Calculated properties

With DD-r2SCAN, we obtain for La on Zr's site in monoclinic ZrO2 (P21/c) (net spin 3 μB at charge +2 and 2 μB at charge +1) (remark: the same atoms are lower as another defect) a mass-weighted displacement ΔQ between the charge states (+2/+1) of 2.75 amu^½ Å and a largest displacement of an atom between the charge states (+2/+1) of 0.16 Å.

Calculations on a surface Ti atom (bonded to 6 O; 1.5 Å below the adsorbate-free surface's top heavy atom) beside intact adsorbed SiH2Cl2 on hydroxylated anatase TiO$_2$ (001) facet with 4.7 singly coordinated OH groups per nm² (adsorbed at an areal density of 0.78/nm²) with PBEsol ΔSCF on r2SCAN+rVV10 geometries (remark: its lab check passed, but had no case like this; the real surface's full reconstruction is left out; partly dissociated, with a bond stretched by over 18%; less sure for a transition metal in a compound) yield a core-level Ti 2p3/2 binding-energy shift (relative to the substrate's own line) of -0.14 eV.

With r2SCAN+rVV10, we obtain for the removal of one surface atom as H2O(g) on initially bare rutile SnO2(110), after adsorbing 4.7 H per nm² (1.29 nm² cell) (remark: not checked against measurements; a rebuilt layer, which a real surface needn't reach; an upper bound; electrons probably enter the slab's conduction band, so it's sensitive to the cell and method; sensitive to the slab's thickness) a removal energy (at the easiest site found, with any ligands taken from the surface) of 1.79 eV.

With LAK ΔSCF on r2SCAN geometries, we obtain for an O atom (of a hydroxyl; neighbours Zn at 1.88 Å (which has 4 O), Zn at 1.97 Å (5 O); H at 0.972 Å; 0.97 Å from the defect) at interstitial H (charge +1; as a hydroxyl; nearest metals Zn at 2.3 Å, Zn at 2.5 Å, Zn at 2.8 Å, Ga at 3.1 Å and Zn at 3.1 Å) in amorphous 3:1:2 indium-gallium-zinc oxide (remark: a learned potential made the glass; without the cell's charged background, about 0.2 eV higher per unit of positive charge) a core-level O 1s binding-energy shift (relative to its element's mean in the defect-free film) of 1.53 eV.

With HSE06 on r2SCAN geometries, we obtain for an O atom (bonded to 3 In and 1 Ga; 3.41 Å from the defect) at an O vacancy (charge +2; the missing O was bonded to 1 In and 2 Ga; nearest metals In at 2.3 Å, Ga at 2.5 Å, Ga at 2.9 Å, Ga at 3.1 Å and Ga at 3.3 Å) in In-Ga-O in the amorphous phase (In:Ga at. ratio 1:5) (remark: such values missed their lab check; a learned potential made the glass; includes a lasting rearrangement of the glass) a quadrupole coupling C_Q of ¹⁷O of 1.69 MHz.

Calculations on F diffusion along the coincidence-site-lattice interface between Ru(0001) and Ti-terminated TiN(111) (16:13 supercell match, relative rotation 13.9°, with the strain (0.3% and 0.3%) applied to TiN) with DFT-PBEsol (remark: the same calculation in r2SCAN missed its lab check; an idealized interface) yield a migration barrier of the pair of substitutional F and a vacancy on Ru sites (along [2-1-10]) of 3.06 eV, a migration barrier of the pair of substitutional F and a vacancy on Ru sites (along [01-10]) of 3.06 eV, a migration barrier of the interstitial F (along [2-1-10]) of 1.92 eV and a migration barrier of the interstitial F (along [01-10]) of 1.92 eV.

With DD-PBE0 on HSE06 geometries, we obtain for Al on Hf's site next to Ta on Hf's site in HfO2 (Pca21) (charge -1, spin 1/2, about C1 symmetry, nucleus: Al with 6 O at 1.89 to 2.10 Å, part of the defect, 3.73 Å from the atom with the most spin) (remark: the electron may be partly the host's own; the isotropic part lacks core polarization) an isotropic ²⁷Al hyperfine coupling a of 0.19 MHz and an axial ²⁷Al hyperfine coupling b (A∥ = a + 2b) of 0.38 MHz.

With DLPNO-CCSD(T)/CBS//B3LYP-D4 plus ωB97M-V/SMD solvation, we obtain for aqueous-phase Si–H bond scission in Si(OH)$_3$-H by water (aided by NH$_3$) (3 additional explicit H₂O, etchant at 1 mol L⁻¹, associative reaction path) (remark: this method missed its lab check; the change with temperature is unreliable) a log10 of the Eyring rate per bond in s⁻¹ (80 °C, 1 mol/L of etchant) of -2.2.